TiBeB in P63/mmc by r2SCAN -> atomic volume 9.7 A^3/atom
MoGeSi in P4/nmm by r2SCAN -> atomic volume 15.0 A^3/atom
TiAu3 in #139 by PBEsol -> atomic volume 16.6 A^3/atom
BaLa4Si3O13 in #147 by r2SCAN -> atomic volume 14.5 A^3/atom